Computed values

With r2SCAN+rVV10, we obtain for BaAgSb (P63/mmc) a net magnetization of 0.00 Bohr magnetons per atom.